First-principles data

| Crystal | Method | Mixing energy relative to the binary end members [meV atom⁻¹] |
|---|---|---|
| GaInSb2 subjected to a strain of −0.8% | PBEsol | 15.6 |
| doped Al3InP4 layer (d = 3 µm, N = 1·10¹⁵ cm⁻³) | PBEsol | 8.6 |
| 6-µm-thick 3C-AlGa3N4 drift layer with a doping concentration of 1 × 10¹⁶ cm⁻³ | PBEsol | 11.9 |
| 5 µm of 3C-AlGaN2, doped to 1e17 cm⁻³ | PBEsol | 16.0 |